Computed values

Within HISS, a Si_3≡Si• defect near the interface of the Hf0.5Zr0.5O2/SiO2/Si(001) stack (d = 0.6 Å into Si, interface 1: upper Si(001)/SiO2) (remark: one site in one model; the same calculation in HSE06 failed its lab check) is found to have an E_t − E_v (+1/0), Si of 0.06 eV and an E_t − E_v (0/-1), Si of 1.16 eV.
interstitial H near the interface of SiO2 on Si(001) under 1.5% biaxial tension (5.5 Å from interface 1 in a-SiO2, bonded to 1 O for q = +1 and to 1 Si for q = -1) was studied in HSE06 (remark: one site in one model; one charge is only metastable; this method missed its lab check), where its E_t − E_v (+1/0), Si equals 1.55 eV, its separation of the Si conduction-band bottom from the +1/0 charge-state transition level, E_CBM − ε equals -0.68 eV, its thermodynamic transition level ε(+1/0) relative to the valence band maximum of amorphous SiO2 equals 5.43 eV and its E_c − E(+1/0), amorphous SiO2 equals 2.04 eV.
Within r2SCAN, interstitial H near the interface of Si4O5N2 on Si(001) (5.5 Å into the Si from interface 1, bonded to 2 Si at charge +1, bonded to 1 Si at charge -1) (remark: one site in one model; a metastable level in HSE06; its depth differs with its charge; the same calculation in HSE06 missed its lab check) is found to have an E_t − E_v (0/-1), Si of 0.61 eV.
an O vacancy near the interface of HfO2/SiO2 on Si(001) (in HfO2 (amorphous), distance 1.1 Å to the first SiO2–HfO2 boundary, interface 2, site with 3-fold hafnium coordination) was studied in HSE06 (remark: one site in one model; not converged with the cell's size; a lower structure may be missing; this method missed its lab check), where its E_t − E_v (+2/0), Si equals 0.98 eV, its separation of the Si conduction-band bottom from the +2/0 charge-state transition level, E_CBM − ε equals 0.15 eV, its thermodynamic transition level ε(+2/0) relative to the valence band maximum of amorphous SiO2 equals 4.48 eV, its E_c − E(+2/0), amorphous SiO2 equals 2.99 eV, its thermodynamic transition level ε(+2/0) relative to the valence band maximum of amorphous HfO2 equals 4.17 eV and its E_c − E(+2/0), amorphous HfO2 equals 1.38 eV.